Calculated properties

a vacuum-separated HfO2 (101) slab containing 8 cation planes and constructed from the non-centrosymmetric orthorhombic structure (space group Pca2_1) (polar axis c, with 1 × (O added as a peroxide) on each face per 36 Å² cell) was studied in HSE06 on r²SCAN+rVV10 geometries (remark: not checked against measurements; the bare film is only metastable; it may have no barrier to the lower form; only metastable), where its ΔIP vs. bare film (bulk VBM reference, mean of both surfaces) equals 0.89 eV.
Within DD-r²SCAN, a zirconium–oxygen divacancy (V_Zr–V_O) in ordered Hf0.5Zr0.5O2 (Pc) (on the O site with 1 Hf + 2 Zr neighbours at a mean 2.11 Å, net spin 1 μB at charge -1 and 0 μB at charge -2) (remark: one charge is never the lowest (negative U)) is found to have a ΔQ in the one-dimensional configuration coordinate diagram (-1/-2) of 3.45 amu^½ Å and a largest single-atom relaxation between charge states -1 and -2 of 0.27 Å.
Within transition-state theory with Eckart tunneling on PW6B95-D3(BJ)//ωB97X-D3(BJ), the ligand-exchange pathway from WOCl4 + Ga(CH3)3 to WO(CH3)Cl3 + Ga(CH3)2Cl in the gas phase (remark: not checked against measurements; one step's saddle wasn't found in DFT; overstated, as the saddle lies below the reactants) is found to have a log₁₀ of the second-order rate constant (cm³ molecule⁻¹ s⁻¹) in the infinite-pressure limit at 100 °C of -15.6, a log₁₀ of the second-order rate constant (cm³ molecule⁻¹ s⁻¹) in the infinite-pressure limit at 200 °C of -15.5, a log₁₀ of the second-order rate constant (cm³ molecule⁻¹ s⁻¹) in the infinite-pressure limit at 300 °C of -15.4 and a log₁₀ of the second-order rate constant (cm³ molecule⁻¹ s⁻¹) in the infinite-pressure limit at 400 °C of -15.3.
Within binary-encounter-Bethe (BEB) theory on G0W0 levels//ωB97X-D3(BJ), gaseous Mn(MeCp) (name: (methylcyclopentadienyl)manganese) (remark: not checked against measurements) is found to have an electron-impact ionisation rate coefficient for Maxwellian electrons at kT = 2 eV of 1.4e-15 m³/s, an electron-impact ionisation rate coefficient for Maxwellian electrons at kT = 3 eV of 7.3e-15 m³/s, an electron-impact ionisation rate coefficient for Maxwellian electrons at kT = 5 eV of 3.5e-14 m³/s and an electron-impact ionisation rate coefficient for Maxwellian electrons at kT = 10 eV of 1.5e-13 m³/s.